First-principles data

Compound  Space group  Method  Result
SnRu2U2  P4/mbm  r2SCAN meta-GGA  CIELAB lightness 82; a* value 0.00; b* 2; C* (CIELAB color) 2
VLaSb3  Pbcm  r2SCAN+rVV10  magnitude of the V quadrupole coupling constant 1.11 MHz; highest-frequency V NQR line 0.218 MHz
OsK2Cl4F2  I4/mmm  r2SCAN+rVV10  m_h* (ab plane) 1.4 mₑ
Sr4Ca3MnO8  R-3m  r2SCAN+U  magnitude of the Mn quadrupole coupling constant 7.56 MHz; highest-frequency Mn NQR line 2.27 MHz
AlGaAu2Ca  P4/nmm  r2SCAN meta-GGA  Al 3p orbital occupancy per atom 2.6; DOS-weighted average of E − E_F over occupied Al 3p states -3.21 eV
Au4RbCsP2  I-4m2  HSE06 hybrid DFT  calculated bandgap 1.4 eV
NbTiSr2O6  P4/mmm  r2SCAN+U  D(E_F) 0.21 per eV per atom
InZnRh2  P4/mmm  r2SCAN meta-GGA  interband part of Im ε(ω) at a photon energy of 0.5 eV 22; interband part of Im ε(ω) at a photon energy of 0.75 eV 18; interband part of Im ε(ω) at a photon energy of 1 eV 18; interband part of Im ε(ω) at a photon energy of 1.25 eV 19; interband part of Im ε(ω) at a photon energy of 1.5 eV 19; interband part of Im ε(ω) at a photon energy of 2 eV 19
Zr2NiGe  P21/m  r2SCAN meta-GGA  D(E_F) 0.79 per eV per atom
Cu2BaSb2Se6  P-1  HSE06 hybrid DFT  calculated minimum vertical gap between the valence and conduction bands 1.00 eV; calculated E_g^SOC 0.87 eV; calculated SOC-corrected minimum direct gap 0.98 eV
C6H5IN2O2  P-1  r2SCAN+rVV10  m_e* at 24° from [10−1] 1.8 mₑ; m_e* at 19° from [1−11] 7.9 mₑ; electron effective mass at 7° from the b axis 17 mₑ
ZnPtZr2  Amm2  r2SCAN meta-GGA  CIELAB lightness 79; a* value 1; b* 8; C* (CIELAB color) 8